[r2SCAN] Hf2TiNbC4 [P2/m, No. 10]: CIELAB lightness L* = 71, CIE a* = -2, colour coordinate b* = -1, colour coordinate C* (CIELAB) = 2
[r2SCAN] Ba2CuAg [Pmc2_1, No. 26]: CIELAB lightness L* = 80, CIE a* = 0.00, colour coordinate b* = 11, colour coordinate C* (CIELAB) = 11
[r2SCAN] SrPd5Sn3 [Cmcm]: CIELAB lightness L* = 81, CIE a* = 0.00, colour coordinate b* = 6, colour coordinate C* (CIELAB) = 6
[r2SCAN+rVV10] Ta3S2 [I4/mmm, No. 139]: CIELAB lightness L* = 79, CIE a* = -1, colour coordinate b* = 12, colour coordinate C* (CIELAB) = 12
[r2SCAN+rVV10] Hf2AsTe2 [R-3m, No. 166]: CIELAB lightness L* = 67, CIE a* = -1, colour coordinate b* = 2, colour coordinate C* (CIELAB) = 2
[r2SCAN] Ca3Pd4Sn2 [C2/m, No. 12]: CIELAB lightness L* = 78, CIE a* = 3, colour coordinate b* = 13, colour coordinate C* (CIELAB) = 13
[r2SCAN] W2MoAl [Ama2, No. 40]: CIELAB lightness L* = 81, CIE a* = -1, colour coordinate b* = 2, colour coordinate C* (CIELAB) = 2
[r2SCAN] Hf4Mn3Ru [P4/mmm, No. 123]: CIELAB lightness L* = 75, CIE a* = 1, colour coordinate b* = -3, colour coordinate C* (CIELAB) = 3
[r2SCAN] Y2In5Ga [Pbam, No. 55]: CIELAB lightness L* = 88, CIE a* = -1, colour coordinate b* = 2, colour coordinate C* (CIELAB) = 3
[r2SCAN] Pd5BiAs [P4/mmm, No. 123]: CIELAB lightness L* = 81, CIE a* = -1, colour coordinate b* = 6, colour coordinate C* (CIELAB) = 6
[r2SCAN] Y4PTeS2 [P2/m, No. 10]: CIELAB lightness L* = 58, CIE a* = 18, colour coordinate b* = 10, colour coordinate C* (CIELAB) = 20
[r2SCAN] HfTaC2 [R-3m, No. 166]: CIELAB lightness L* = 58, CIE a* = 9, colour coordinate b* = -6, colour coordinate C* (CIELAB) = 11